Computed values

Crystal & Space group & Case & Functional & Remark & Result & observed \\
\hline
MgRuIrGe & F-43m & (110) surface, 4.3 Å film & MS1 & - & electronic density of states near the Fermi level (within about 0.2 eV) 1.360 states/eV per atom & - \\
Mg$_{2}$Ni$_{3}$Sc$_{3}$ & P6$_{3}$/mcm, #193 & substitutional Au on the Ni site (AuNi), 1-in-12 replacement & PBEsol & - & electronic density of states near the Fermi level (within about 0.4 eV) 0.802 states/eV per atom & - \\
Mg$_{5}$Ni(110) surface & P4/mmm, #123 & 8.8 Å thick & HSE06 & - & computed energy band gap 0.0 eV & - \\
InLaO(100) surface & P4/nmm, #129 & 8.1 Å thick & PBEsol & - & specific surface energy 0.7 J/m2 & - \\
MgSn2Pb2Se5 & Cm & - & HSE06 & - & average distance from Pb to its 6 nearest neighbors 3.075 Å; average distance from Sn to its 6 nearest neighbors 3.035 Å & - \\
Hf4PdCu & P4/mmm & - & PET-MAD-S 1.6 (machine-learned potential) & - & second-order elastic constant C$_{44}$ 74.59 GPa; VRH Poisson's ratio 0.322; longitudinal acoustic velocity (polycrystalline average) 3.716 km s⁻¹; shear sound speed (polycrystalline) 1.905 km s⁻¹; Debye temperature (elastic) 238.6 K & - \\
Ti4AgZn & P4/mmm & (110) surface, 6.2 Å film & r2SCAN+SOC & - & electronic density of states near the Fermi level (within about 0.2 eV) 1.450 states/eV per atom & - \\
MgSc$_{4}$Se$_{8}$Y & R3m, #160 & neutral Se monovacancy (VSe) (next to 4 Sc), 28-atom host supercell & LDA & - & electronic density of states near the Fermi level (within about 0.4 eV) 0.613 states/eV per atom & - \\
Al$_{8}$Mo$_{2}$Nb & C2/m, #12 & - & PBEsol & - & cell volume per atom 15 Å³/atom & - \\
Hf$_{4}$MoSi$_{4}$Ti & P4/m, #83 & - & PBEsol & - & E$_{form}$ -0.9 eV/atom & - \\
α′-Ga$_{2}$S$_{3}$ & Cc, #9 & - & HSE06 & - & E$_{form}$ -0.8 eV/atom & formation enthalpy = -516.3 kJ/mol (298 K) \\
Ga4Se3S & P-6m2 & - & PET-OMat-S+D3(BJ) (machine-learned potential) & - & second-order elastic constant C$_{44}$ 10.06 GPa; VRH Poisson's ratio 0.244 & - \\
In$_{4}$Ni$_{3}$(001) surface & C2/m, #12 & 14.7 Å thick & BLYP & - & electronic density of states near the Fermi level (within about 0.2 eV) 0.562 states/eV per atom & - \\
Ti2Ge & I4/mmm & (001) surface, 21.4 Å film & PBEsol & - & electronic density of states near the Fermi level (within about 0.2 eV) 1.083 states/eV per atom & - \\
BaCoTaO5 & C2/c & - & HSE06 & - & length of lattice vector a 6.955 Å; cell parameter along the b axis 9.561 Å; length of lattice vector c 7.537 Å & - \\
GeHfO$_{8}$Ti$_{2}$ & Cm, #8 & substitutional Bi on the Ti site (BiTi) (5-fold site), 1-in-6 replacement & AM05 & doubtful: it includes the strain energy of another functional's geometry & substitution energy E$_{sub}$ 7.0 eV & - \\
HfNb$_{2}$Si$_{2}$(100) surface & P4/mbm, #127 & 10.2 Å thick & MS0 & - & electronic density of states near the Fermi level (within about 0.2 eV) 0.717 states/eV per atom & - \\
Al$_{7}$As$_{4}$P$_{3}$ & P1, #1 & neutral interstitial H (H$_{i}$), pure-element reservoirs, 28-atom supercell & AM05 & doubtful: it includes the strain energy of another functional's geometry & E$_{form}$ 1.7 eV & - \\
In$_{3}$Te$_{3}$Y$_{10}$ & P-62m, #189 & neutral In-on-Y antisite defect (InY) (next to 2 In, 3 Te and 10 Y), pure-element reservoirs, 32-atom supercell & LDA & doubtful: it includes the strain energy of another functional's geometry & E$_{form}$ 1.0 eV & - \\
Y2CoPtC & P4/mmm & Cu substituting for Co, 1 in 6 & PBEsol & - & substitution energy E$_{sub}$ 0.8 eV & - \\
CuIn$_{2}$Ni$_{2}$(10-10) surface & P-3m1, #164 & 10.7 Å thick & HSE06 & - & electronic density of states near the Fermi level (within about 0.2 eV) 0.344 states/eV per atom & - \\
CN$_{3}$Zr$_{4}$ & P-1, #2 & neutral C-on-N antisite defect (CN) (site 3 of 3), pure-element reservoirs, 32-atom supercell & HSE06 & doubtful: it includes the strain energy of another functional's geometry & E$_{form}$ 1.3 eV & - \\
Al$_{2}$O$_{3}$(110) surface & C2/c, #15 & 9.3 Å thick & sX-LDA & - & valence band maximum below the vacuum level 9.2 eV & - \\
MgRh$_{4}$Zr$_{3}$(11-20) surface & R-3m, #166 & 4.6 Å thick & HSE06 & - & computed energy band gap 0.0 eV & - \\